First-principles data

Formula; Space group; System; Theory; Ionization potential (IP) [eV]
rhombohedral In3Ga2P2Sb3(11-20) surface; R3m, no. 160; thickness t = 8.6 Å; r2SCAN+D4; 4.98
tetragonal KNa2VO4(100) surface; I-42m, no. 121; thickness t = 14.3 Å; r²SCAN; 6.45